Al5ZnTa2 (space group P4/mmm) by r2SCAN meta-GGA => density 7.47 g/cm^3, signed distance to the hull of all other phases (positive above) 27 meV atom⁻¹, cohesive energy 4.73 eV per atom, total density of states (TDOS) at EF 0.27 per eV per atom
Bi3ScBa3 (space group C2/m) by r2SCAN meta-GGA => density 5.86 g/cm^3, signed distance to the hull of all other phases (positive above) 40 meV atom⁻¹, cohesive energy 3.50 eV per atom
SrV10O15 (space group Cmce) by r²SCAN+U => density 5.00 g/cm^3, signed distance to the hull of all other phases (positive above) -17 meV atom⁻¹
Nb3TaC4 (space group Cmmm) by DFT (PBEsol) => density 9.58 g/cm^3, signed distance to the hull of all other phases (positive above) 14 meV atom⁻¹, total density of states (TDOS) at EF 0.34 per eV per atom
NbTi2O (space group Cmmm) by r²SCAN+rVV10 => density 6.24 g/cm^3, signed distance to the hull of all other phases (positive above) 63 meV atom⁻¹, cohesive energy 6.33 eV per atom, total density of states (TDOS) at EF 0.45 per eV per atom
PdCa2Na7 (space group P4/mmm) by r2SCAN meta-GGA => density 1.68 g/cm^3, signed distance to the hull of all other phases (positive above) 26 meV atom⁻¹, cohesive energy 1.72 eV per atom, total density of states (TDOS) at EF 0.46 per eV per atom
AlIn2Ag3O6 (space group C2/m) by r2SCAN meta-GGA => density 6.99 g/cm^3, signed distance to the hull of all other phases (positive above) 27 meV atom⁻¹, cohesive energy 4.37 eV per atom
GaCo2La (space group Pmma) by r2SCAN meta-GGA => density 7.40 g/cm^3, signed distance to the hull of all other phases (positive above) 55 meV atom⁻¹, cohesive energy 4.35 eV per atom, total density of states (TDOS) at EF 0.82 per eV per atom